With DFT (r2SCAN), we obtain for the Σ9 (221)[1-10] symmetric tilt grain boundary in diamond-cubic Ge (remark: not checked against measurements; may not be converged) an ideal work of separation of 2.35 J/m2. With DFT (r2SCAN), we obtain for a B–B defect pair (B_Si–B_Si) in low quartz (SiO₂) (charge -1, C1 symmetry, local vibrational mode: the 2nd highest of 3, shared by the defect's B and B, in a phonon gap) (remark: may lie within the host's longitudinal optical band) an angle of the vibration direction to the c-axis for the defect's boron atom with the greater distance to its nearest oxygen neighbor of 59 deg. With PBE0-D3(BJ)//ωB97X-D3(BJ), we obtain for the gas-phase dissociative ionization e⁻ + AlCpH2 → AlH2⁺ + Cp + 2 e⁻ (remark: not checked against measurements) a 0 K thermochemical threshold energy of 10.55 eV. Calculations on the reaction [Fe(H₂O)₆]³⁺ + C₅HF₆O₂⁻ ⇌ [Fe(C₅HF₆O₂)(H₂O)₄]²⁺ + 2 H₂O in aqueous solution (ligand, in any protonation state: hexafluoroacetylacetonate) with ωB97M-V/SMD//B3LYP-D4 with 12 explicit outer waters (remark: this method missed its lab check; the method's mean absolute error on like measurements is 1.8 log units) yield a common logarithm of the equilibrium binding constant at 25 °C of 4.6 and a standard Gibbs free energy of reaction at 25 °C of -26.1 kJ mol⁻¹. Calculations on Al(N(CH₃)₂)Cl₂ adsorbate on IrAl(110) with mixed Al/Ir termination with rev-vdW-DF2 yield a change in zero-point vibrational energy (ZPVE) upon adsorption of 0.03 eV, an adsorbate net charge from Bader charge analysis of -0.09 e, a work-function difference between the surface with and without the adsorbate, one adsorbate per 1.02 nm² of -0.01 eV and a maximum harmonic vibrational wavenumber of the adsorbate of 3020 cm^-1. Calculations on low-density a-InGaZnO₄ (4.75 g/cm³) with interstitial O (at a site where it rests at charge 0 as a peroxide ion, with O bonded to Ga at 1.94 Å, Zn at 2.21 Å, and O bonded to Ga at 2.05 Å, In at 2.21 Å) with hybrid DFT (HSE06) (remark: a learned potential made the glass; not checked against measurements, and a related check on crystals missed; one site in one model; includes a lasting rearrangement of the glass) yield a charge-state transition level (0/2-) referenced to the VBM of 1.39 eV. With rev-vdW-DF2, we obtain for the reaction MoO(acac)2* → MoO(acac)* + acac* on Mo(321) (acac: acetylacetonate) a molybdenum-oxygen distance in the activated complex (bond being broken) of 3.82 Å, an absolute value of the transition-state imaginary frequency, frozen slab of 74 cm^-1, a net Bader charge of the adsorbate at the transition state of -3.73 e and a zero-point vibrational energy correction to the forward reaction barrier of -0.06 eV. Calculations on the reaction CH3CH* → CH3* + CH* on Si-terminated TiSi(210) (axes b < c < a) with rev-vdW-DF2 yield a r‡(C–C), breaking bond of 2.21 Å, an absolute value of the transition-state imaginary frequency, frozen slab of 418 cm^-1, a net Bader charge of the adsorbate at the transition state of -1.51 e and a zero-point vibrational energy correction to the forward reaction barrier of -0.11 eV. Calculations on the 180° domain wall on (11-20) in wurtzite Al0.833Gd0.167N (the armchair inversion boundary, one random arrangement of 240 sites) with r2SCAN on r2SCAN+rVV10 geometries (remark: not checked against measurements; the path didn't fully converge) yield a mean domain-wall motion barrier (rigid planar wall, one step) of 244 mJ/m². Calculations on the reaction H2O* + O* → 2 OH* on Ni/Si-terminated NiSi(010) (axes b < a < c) with harmonic transition-state theory on r2SCAN+rVV10//rev-vdW-DF2 (remark: the same calculation in rev-vdW-DF2 missed its lab check on barriers) yield a log10(kf/s⁻¹) at 200 °C, per site at unit coverages of 10.9, a log10(kf/s⁻¹) at 300 °C, per site at unit coverages of 11.1, a log10(kf/s⁻¹) at 400 °C, per site at unit coverages of 11.3 and a log10 of the reverse rate constant in s⁻¹ at 300 °C, per site at unit coverages of 4.4. With PBEsol on r2SCAN geometries, we obtain for Si migration by the interstitial mechanism in Ti2AlC [P63/mmc] (remark: not checked against measurements) a migration barrier within the (001) plane of 0.25 eV, an Em (3D), upper bound of 6.40 eV and a solution energy at the highest saddle point, relative to bulk Si of 0.25 eV. Calculations on the dissociation of adsorbed CO into adsorbed C and O atoms on Rh(111) with 9.9 preadsorbed CO per nm² (1.01 nm² surface supercell) with harmonic transition-state theory on rev-vdW-DF2 (remark: this method missed its lab check on clean surfaces' barriers) yield a log10 of the forward rate coefficient in s⁻¹ at 200 °C of -23.5, a log10 of the forward rate coefficient in s⁻¹ at 300 °C of -17.2, a log10 of the forward rate coefficient in s⁻¹ at 400 °C of -12.7, a log10 of the reverse rate constant in s⁻¹ at 300 °C, per site at unit coverages of -1.5 and a log10 of the reactive sticking coefficient at 300 °C, neglecting site blocking by the layer of -20.6.